DFT results

compound; space group; system; method; lowest optical phonon frequency at Γ (imaginary shown as negative) [1/cm]
hexagonal Zr-Pt-Zn compound ZrPtZn; No. 189; lattice fixed to that of ZrPtAl; HSE06 hybrid DFT; 91.08
orthorhombic Ru-Zn-Al compound Ru2ZnAl3; No. 65; -; DFT (PBEsol); 86.63